Al self-diffusion along the Σ5 (210)[001] symmetric tilt boundary in fcc Al
functional: PBEsol
remark: the same calculation in r2SCAN missed its lab check
formation energy of the Al vacancy: 0.43 eV
formation energy of the Al self-interstitial: 0.22 eV